According to PBEsol+D3(BJ), Al₄Rb₃KAs₄O₂ (P1) has a me* of 0.21 m_0.

According to r2SCAN, silicon replacing oxygen in columbite-type SnO₂ (1 out of 16) (remark: doubtful: a label or description may not fit the structure that was computed) has an average bond length at the dopant site (3 nearest neighbors) of 2.191 angstrom.

At the r2SCAN+D4 level, a neutral cadmium vacancy (site 1 of 2) in Zn₃Cd₂S₅ (Cm) (30-atom supercell, referenced to the pure elements) shows a formation energy E_f of 4.41 eV.

According to r2SCAN, substitutional tin (site 1 of 2) in 4H-Ag (P6₃/mmc) (1 out of 36) (remark: doubtful) has an electronic density of states near the Fermi level (within about 0.4 eV) of 0.249 states/eV per atom.

According to HSE06, SrBa₅S₄O₂ (C2/m) has a formation energy from the elements of -2.30 eV atom⁻¹.

According to r2SCAN, Sn substituting for In in InGaSb2 (Pmc21) (1 in 8) has a unit-cell edge length a of 4.510 angstrom, a lattice constant b of 7.796 angstrom, a c-axis lattice parameter of 7.337 angstrom, an average bond length at the dopant site (4 nearest neighbors) of 2.850 angstrom and a relative variation of the volume per atom of 1.218 %.

According to PBEsol+DMFT, titanium replacing gallium (site 1 of 3) in AlGa₇As₈ (Fmm2) (1 out of 21) has a maximum long-time d-shell magnetic moment in the paramagnetic phase of 1.012 μ_B and a largest instantaneous d-shell magnetic moment of 1.616 μ_B.

According to r2SCAN-L, CuCa₂O₃ (Immm) has an electronic density of states near the Fermi level (within about 0.4 eV) of 0.130 states/eV per atom.

At the PBEsol level, AgLa₅Mg₄ (P4/mmm) shows an electronic density of states near the Fermi level (within about 0.4 eV) of 1.017 states/eV per atom.

According to MEAM (force field), the (001) surface of Fe2Al (I41/amd) (11.2 Å film) has a surface energy γ of 1.82 J m⁻².

According to r2SCAN, Pb3S2Se (P21/m) has a calculated minimum vertical band gap of 0.697 eV.

At the r2SCAN+SOC level, Ir₂Hf₂La(100) surface (I4/mmm) (8.9 Å thick layer) shows an electronic density of states near the Fermi level (within about 0.2 eV) of 1.129 states/eV per atom.

According to MS0, Bi₂Pd₄AgY (P4/mmm) has a calculated band gap of 0.00 eV.

At the EV93 level, the (10-10) surface of Ti3TaSn2 (P-3m1) (4.0 Å film) shows an electronic density of states near the Fermi level (within about 0.2 eV) of 1.682 states/eV per atom.

According to SCAN+rVV10, neutral antisite gallium on the silver sublattice in Ga₃AgBa (I4mm) (supercell of 25 atoms) has an electronic density of states near the Fermi level (within about 0.4 eV) of 0.399 states/eV per atom.

According to TPSS, Ga₃AlBaO₇ (P6₃) (remark: doubtful: it includes the strain energy of another functional's geometry) has a formation energy from the elements of -2.41 eV atom⁻¹.

At the r2SCAN+D4+SOC level, La substituting for Sr in infinite-layer SrCuO2 (P4/mmm) (1 in 8) shows an electronic density of states near the Fermi level (within about 0.4 eV) of 0.166 states/eV per atom.

According to HSE06, zinc replacing boron (site 1 of 2) in AlGaBP₃ (P3m1) (1 out of 6) has a calculated largest gap near EF of 1.473 eV and a calculated energy gap between occupied and unoccupied states of 0.000 eV.

At the r2SCAN level, a neutral silver vacancy (site 3 of 3) in GaAg₅Ba₆ (C2/m) (supercell of 24 atoms) shows an average displacement of first-nearest-neighbor atoms away from the defect site of 0.016 angstrom and a max. displacement of host atoms of 0.053 angstrom.

At the r2SCAN level, neutral antisite aluminum on the tin sublattice in SnAlTi₂ (P4/mmm) (supercell of 32 atoms) shows an average displacement of first-nearest-neighbor atoms away from the defect site of -0.054 angstrom and a max. displacement of host atoms of 0.066 angstrom.

According to r2SCAN, BaCaCdAsBi(100) surface (Cmc2₁) (9.1 Å thick layer) has a CBM depth below vacuum of 2.88 eV.

According to r2SCAN, the (010) surface of Ti3MoC4 (C2/m) (7.6 Å film) has a workfunction of 3.89 eV.

According to PBEsol, the (100) surface of SrCa4S5 (C2/m) (17.5 Å film) has a surface energy γ of 1.29 J m⁻².

According to HSE06, nickel replacing zinc (3-fold site) in Zn₅PdSr₂ (P2₁/m) (1 out of 20) has an electronic density of states near the Fermi level (within about 0.4 eV) of 0.400 states/eV per atom.